DFT results

Formula, Space group, Method, Electron effective mass m* [mₑ]
ZnAg2SiSSe3, Cm, DFT-PBEsol, 0.11